DFT results

- Mo((CH3)3CN)2 adsorbed on Mo(111): RPBE//rev-vdW-DF2 (remark: the same calculation in rev-vdW-DF2 missed its lab check) formation energy (against Mo(s), CH4(g), NH3(g) and H2(g)) 5.86 eV
- Ti(CH3CH(CH3)O)(CH3C(CH3)O) adsorbed on N/Ti-terminated TiN(100): RPBE//rev-vdW-DF2 (remark: the same calculation in rev-vdW-DF2 missed its lab check) formation energy (against Ti(s), CH4(g), H2O(g) and H2(g)) 4.64 eV
- RuO(CH3)F3 on the (0001) surface of ruthenium: RPBE//rev-vdW-DF2 (remark: the same calculation in rev-vdW-DF2 missed its lab check) formation energy (against Ru(s), CH4(g), HF(g), H2O(g) and H2(g)) 2.27 eV
- Ti(C2H5)CpCl2 adsorbed on Al-terminated Al3Ti(110): RPBE//rev-vdW-DF2 (remark: the same calculation in rev-vdW-DF2 missed its lab check; a bond is so stretched that an adsorbate may be little more than its pieces) formation energy (against Ti(s), CH4(g), HCl(g) and H2(g)) 5.44 eV
- single N-for-O substitution in an amorphous oxide with cation composition In:Ga:Zn = 3:1:1, at an O site originally bonded to Ga at 1.86 Å, Zn at 2.06 Å, In at 2.34 Å, In at 2.48 Å, Fermi level at the conduction band minimum, against ½N2 and ½O2: DFT (r2SCAN) (remark: a learned potential made the glass; not checked against measurements, and a related check on crystals missed; one site in one model) formation energy (charge +1) 4.62 eV, formation energy (charge -1) 4.34 eV
- CCHCHCHCHC on the (111) surface of rhodium: optB88-vdW//rev-vdW-DF2 (remark: the same calculation in rev-vdW-DF2 missed its lab check) formation energy (against CH4(g) and H2(g)) 5.63 eV
- interstitial oxygen in amorphous indium zinc oxide (In:Zn = 2:1), at a site where it rests at charge 0 as a peroxide ion, with O bonded to In at 2.18 Å, In at 2.28 Å, In at 2.38 Å, In at 2.59 Å, and O bonded to In at 2.23 Å, In at 2.33 Å, In at 2.49 Å, Fermi level at the conduction band minimum, against ½O2: HSE06 (relaxed in HSE06) (remark: a learned potential made the glass; not checked against measurements, and a related check on crystals missed; one site in one model) formation energy (charge 0) 1.06 eV, formation energy (charge -2) -0.32 eV
- SiH3SiH2 adsorbed on Si-terminated C54-TiSi2(111) precovered with 4.4 CH3CH(CH3)O per nm², 1.36 nm² cell: rev-vdW-DF2 (remark: this method missed its lab check on clean surfaces; the surface itself rearranges; the layer rearranges into a higher form than its reference, and a lower one may exist; an adsorbed state may be short-lived; the layer has a lower arrangement that the search missed; the search may have missed a lower arrangement of the layer) formation energy (against SiH4(g) and H2(g)) 0.71 eV, change in adsorption energy from the clean surface (positive if weaker) 1.24 eV
- AlH2 adsorbed on Al/Ir-terminated IrAl(110): RPBE//rev-vdW-DF2 (remark: the same calculation in rev-vdW-DF2 missed its lab check; a bond is so stretched that an adsorbate may be little more than its pieces) formation energy (against Al(s) and H2(g)) -1.66 eV
- CCHCH2CCCH2CH2CO on the (211) surface of iridium: RPBE//rev-vdW-DF2 (remark: the same calculation in rev-vdW-DF2 missed its lab check) formation energy (against CH4(g), H2O(g) and H2(g)) 9.42 eV
- C vacancy near the interface of SiO2 on 4H-SiC(11-20), 6.8 Å into the 4H-SiC from interface 2, at a site bonded to 4 Si, Fermi level at the VBM of 4H-SiC, against graphite: hybrid DFT (HSE06) (remark: one site in one model; not checked against measurements) formation energy (charge +2) 1.59 eV, formation energy (charge +1) 3.15 eV, formation energy (charge 0) 4.77 eV, formation energy (charge -1) 7.58 eV, formation energy (charge -2) 10.30 eV
- cyclic CCCHCHCHCH adsorbed on the Si-terminated TiSi(210) surface (lattice parameters b < c < a): RPBE//rev-vdW-DF2 (remark: the same calculation in rev-vdW-DF2 missed its lab check) formation energy (against CH4(g) and H2(g)) 8.41 eV
- SiCl2SiCl3 adsorbed on Ni/Si-terminated NiSi(111) precovered with 2.6 Si per nm², 1.16 nm² cell: r2SCAN+rVV10//rev-vdW-DF2 (remark: the same calculation in rev-vdW-DF2 missed its lab check on clean surfaces) formation energy (against HCl(g), SiH4(g) and H2(g)) -5.16 eV, change in adsorption energy from the clean surface (positive if weaker) 0.37 eV
- adsorbed CH3N on Si-terminated NbSi2(10-12): r2SCAN+rVV10//rev-vdW-DF2 (remark: the same calculation in rev-vdW-DF2 missed its lab check) formation energy (against CH4(g), NH3(g) and H2(g)) -0.06 eV
- single N-for-O substitution in an amorphous oxide with cation composition In:Ga:Zn = 1:2:1, at an O site originally bonded to Ga at 1.84 Å, Ga at 1.93 Å, In at 2.10 Å, Zn at 2.30 Å, Fermi level at the conduction band minimum, against ½N2 and ½O2: hybrid DFT (HSE06) (remark: a learned potential made the glass; not checked against measurements, and a related check on crystals missed; a single hole may be bound too weakly; one site in one model) formation energy (charge 0) 4.68 eV
- CH3CH2CH2 on the mixed aluminum/scandium-terminated Al3Sc (111) surface: rev-vdW-DF2 (remark: this method missed its lab check) formation energy (against CH4(g) and H2(g)) 1.46 eV
- H(ads) on tetragonal MoSi2(112) with Si termination and 9.7 F(ads) per nm² already present, 1.24 nm² cell: optB88-vdW//rev-vdW-DF2 (remark: the same calculation in rev-vdW-DF2 missed its lab check on clean surfaces; the surface itself rearranges; may include a further rebuilding of the surface) formation energy (against H2(g)) -0.21 eV, change in adsorption energy from the clean surface (positive if weaker) 0.33 eV
- adsorbate cyclo[CH(SiH)CHCHCHCH] on a CoSi2(110) slab with Co and Si both in the terminating layer: r2SCAN+rVV10//rev-vdW-DF2 (remark: the same calculation in rev-vdW-DF2 missed its lab check) formation energy (against SiH4(g), CH4(g) and H2(g)) 4.92 eV
- molecular O2 interstitial defect in a-InGaZnO4, mean over sites beside voids, Fermi level at the conduction band minimum, against O2 gas: DD-PBE0 (remark: a learned potential made the glass; not checked against measurements, and a related check on crystals missed; without dispersion) formation energy (charge 0) 1.01 eV, formation energy (charge -1) -0.22 eV, formation energy (charge -2) -1.03 eV
- adsorbed B2 on Si-terminated TaSi2(10-12): optB88-vdW//rev-vdW-DF2 (remark: the same calculation in rev-vdW-DF2 missed its lab check) formation energy (against BH3(g) and H2(g)) -1.36 eV
- O-vacancy defect in a-In-Ga-Zn-O of metal composition In:Ga:Zn = 4:2:3 (atomic), mean over sites, Fermi level at the conduction band minimum, against ½O2: HISS (remark: a learned potential made the glass; not checked against measurements; some of its traps are shallow in r2SCAN, and may ionise in a larger cell) formation energy (charge 0) 3.92 eV
- interstitial hydrogen in amorphous indium zinc oxide (In:Zn = 5:1), mean over sites, Fermi level at the conduction band minimum, against ½H2: HSE06 (relaxed in HSE06) (remark: a learned potential made the glass; not checked against measurements) formation energy (charge +1) -1.25 eV, formation energy (charge -1, counting only the hydride at -1) 1.48 eV
- interstitial O in amorphous In2O3, at a site where it rests at charge 0 as a peroxide ion, with O bonded to In at 2.13 Å, and O bonded to In at 2.11 Å, In at 2.17 Å, Fermi level at the conduction band minimum, against ½O2: hybrid DFT (HSE06) (remark: a learned potential made the glass; not checked against measurements, and a related check on crystals missed; one site in one model) formation energy (charge 0) 0.88 eV
- interstitial O in amorphous Ga-Zn oxide (Ga:Zn = 1:5), at a site where it rests at charge 0 as a peroxide ion, with O bonded to Zn at 2.03 Å, Zn at 2.04 Å, Zn at 2.06 Å, and O bonded to Zn at 1.93 Å, Zn at 2.10 Å, Fermi level at the conduction band minimum, against ½O2: HISS (remark: a learned potential made the glass; not checked against measurements, and a related check on crystals missed; one site in one model) formation energy (charge 0) 0.52 eV, formation energy (charge -2) -2.12 eV